Q: What does r2SCAN+rVV10//rev-vdW-DF2 give for the reaction Al(Me-amd)Cl2* → Al(Me-amd)Cl* + Cl* on Al/Ru-terminated RuAl(110) (Me-amd: N,N'-dimethylacetamidinate) (remark: the same calculation in rev-vdW-DF2 missed its lab check; the slab's lower magnetic state isn't used)?
A: The barrier height from the adsorbed reactant to the transition state is 0.14 eV and the Ea,app (from the gas-phase reactant) is -2.33 eV.

Task: estimate the r²SCAN result for a regular Si–O bond near the SiO2/GaN interface on the polar faces (1.3 Å into the amorphous SiO2 from interface 1, the Ga face, (0001), of GaN against SiO2, total charge 0, reaction: among the atoms of Si-O + HCl, a step that breaks O-H and forms O-H) (remark: one path at one site in one model; a more direct path may be much lower; not checked against measurements).
Answer: transition-state energy, ETS, with the bare neutral site and HCl in the gas phase as the energy zero -0.19 eV

Q: What does HSE give for a vacancy on the O sublattice paired with Zr incorporated on the Hf sublattice (V_O–Zr_Hf) in ferroelectric orthorhombic HfO2 (charge -1, spin 1/2, on the O site with 4 Hf at a mean 2.18 Å, about C1 symmetry, nucleus: Hf with 6 O at 2.04 to 2.22 Å, 3.36 Å from the atom with the most spin) (remark: the electron may be partly the host's own)?
A: The spin-up minus spin-down electron count in the atom's Voronoi cell is 0.120 electrons, the PAW-sphere s spin population of the atom is 0.002 electrons, the net p-electron spin within the atom's projector augmented-wave sphere is 0.003 electrons and the integrated d spin density inside the atomic PAW sphere is 0.067 electrons.

Task: estimate the GGA-PBEsol result for a single W adatom on α-cristobalite SiO2(101) with 2.4 OSiMe3 and 2.4 OH per nm² (unreacted with the surface) (remark: the same calculation in r2SCAN+rVV10 missed its lab check; may include a change of the surface itself; an atom lies within the surface; rests on an intact structure that is metastable against reacting with the surface).
Answer: Eb = E_slab + E_atom − E_slab+atom 0.36 eV